DFT results

r2SCAN run on orthorhombic Au2Cs2S4Ti in C222 finished: effective mass of electrons = 0.65 m0
PBEsol run on tetragonal SnV in I4/mmm finished: in-plane ρλ product = 10.44 10⁻¹⁶ Ω m², c-axis resistivity scaling figure of merit (ρ_0λ) = 56.61 10⁻¹⁶ Ω m²
BEEF-vdW run on CrW3Cu4Al4 in I4mm finished: cell volume per atom = 14 Å^3/atom
GFN1-xTB (tight binding) run on tetragonal C3Ge2Si5 in I-4m2, -0.8% biaxial strain in the (001) plane finished: strain-induced change in total energy = 1.660 meV per atom, average in-plane normal stress (+ tensile, − compressive) = -1.913 GPa
PBEsol run on BaSr5SPo3Te2 in Cm finished: bulk modulus B_0 = 35 GPa
PET-OMat-S (machine-learned potential) run on tetragonal AsGaO4 in I-4 finished: bulk modulus B_0 = 24 GPa
HSE06 run on TaCu5Al4 in P4/mmm (remark: without LO-TO splitting) finished: highest phonon wavenumber at q = 0 (without LO–TO splitting) = 296 cm⁻¹
PBEsol run on tetragonal CrVW in I4mm finished: θ_D from elastic constants = 430.4 K
MS-B86bl run on monoclinic BiPb2SbSe5 in Cm finished: effective mass of electrons = 0.16 m0
r2SCAN run on Sr4SeTe3 in Cmmm finished: heat of formation = -2.1 eV atom⁻¹
PBEsol run on VRu2 in Immm, on the lattice of VNi2 (remark: without LO-TO splitting) finished: highest phonon wavenumber at q = 0 (without LO–TO splitting) = 349 cm⁻¹
PBEsol run on tetragonal AlHfZr2 in P4/mmm finished: softest optical mode frequency at q = 0 (negative if unstable) = 144.8 cm⁻¹, phonon-induced electrical resistivity parallel to the basal plane at 300 K = 29.96 μΩ-cm, phonon resistivity ρ_ph parallel to c at T = 300 K = 35.80 μΩ-cm, λ_e-ph = 0.394, electron mean free path at 300 K = 4.853 nm
r²SCAN+rVV10 run on tetragonal CoIn2Ni in P4/mmm finished: heat of formation = 0.0 eV atom⁻¹
HSEsol+SOC run on tetragonal Ag2Cu3Ta in P4mm, at 4 GPa finished: DOS near E_F (about ±0.2 eV) = 0.420 states/eV per atom
AM05 run on tetragonal ClILi2 in I-42d, +3% biaxial strain in the (001) plane finished: ε_∞ (isotropic average) = 2.898, orientationally averaged refractive index in the long-wavelength limit = 1.702, birefringence (n_e − n_o) = 0.004
HSE06 run on tetragonal Ag2GaTi3 in P4/mmm finished: DOS near E_F (about ±0.2 eV) = 0.799 states/eV per atom